DFT results

A neutral Cu vacancy (site 1 of 4) in MgY3Cu8 (Cm) (36-atom cell) was studied in HSE12s, where its density of states within about 0.4 eV of the Fermi level equals 0.500 states/eV per atom.

Within optB86b-vdW, Mg<sub>8</sub>Pd<sub>2</sub>Sn<sub>3</sub> (#65) is found to have a density of states within about 0.4 eV of the Fermi level of 0.332 states/eV per atom.

Li<sub>Al</sub> in cubic TiAl<sub>3</sub> (substitution level 1/24) was studied in PBEsol, where its density of states within about 0.4 eV of the Fermi level equals 0.525 states/eV per atom.

Within LDA, MgIrLiZn (#22) is found to have a density of states within about 0.4 eV of the Fermi level of 0.325 states/eV per atom.

Within PBEsol, V<sub>Cu</sub><sup>0</sup> (4-fold site) in La<sub>2</sub>Cu<sub>3</sub>Ga<sub>4</sub>Ge (#115) (supercell of 40 atoms) is found to have a density of states within about 0.4 eV of the Fermi level of 0.419 states/eV per atom.

Within HSE06, W<sub>Mo</sub> in ZrMo<sub>2</sub>B<sub>4</sub> (#12) (substitution level 1/10) is found to have a density of states within about 0.4 eV of the Fermi level of 0.270 states/eV per atom.

Co<sub>Cu</sub> in AuCuZn<sub>2</sub> (#59) (substitution level 1/8) was studied in PBEsol, where its density of states within about 0.4 eV of the Fermi level equals 0.319 states/eV per atom, its spin polarisation near the Fermi level equals -7.07 %, its net spin moment of the cell equals 0.705 μB and its largest spin moment on one atom equals 0.754 μB.

V<sub>La</sub><sup>0</sup> in LaRhAl<sub>5</sub> (#123) (supercell of 28 atoms) was studied in PBEsol, where its density of states within about 0.4 eV of the Fermi level equals 0.365 states/eV per atom.

Within HSE06, Zr<sub>Y</sub> in Y<sub>2</sub>Fe<sub>3</sub>Al (#166) (substitution level 1/8) is found to have a density of states within about 0.4 eV of the Fermi level of 0.559 states/eV per atom, a spin polarisation near the Fermi level of -15.03 %, a net spin moment of the cell of 24.19 μB and a largest spin moment on one atom of 2.850 μB.

Within PBEsol, CoNiCu<sub>2</sub> (#12) is found to have a density of states within about 0.4 eV of the Fermi level of 1.085 states/eV per atom, a spin polarisation near the Fermi level of -63.87 %, a largest spin moment on one atom of 1.618 μB and an energy of mixing from NiCu and CoCu in the Pmma structure of 22.11 meV/atom.

Ta<sub>Mo</sub> in VMoO<sub>5</sub> (#85) (substitution level 1/4) was studied in HSE06, where its density of states within about 0.4 eV of the Fermi level equals 0.118 states/eV per atom, its spin polarisation near the Fermi level equals 100 %, its net spin moment of the cell equals 3 μB and its largest spin moment on one atom equals 0.572 μB.

Mg<sub>Hf</sub> in HfSe<sub>3</sub> (#11) (with 6.25% magnesium) was studied in rVV10, where its density of states within about 0.4 eV of the Fermi level equals 0.223 states/eV per atom.